Calculated properties

At the r²SCAN level, CoNi2 in Pm shows an average Bader charge of Co of 0.14 e and an average Bader charge of Ni of -0.07 e.